{"formula": "cubic perovskite CsCaF3", "sg": "Pm-3m", "xc": "PET-OMat-S (machine-learned potential)", "mean lattice thermal conductivity at 300 K [W/(m K)]": 2.667, "mean lattice thermal conductivity at 300 K with a single isotope of each element [W/(m K)]": 2.680}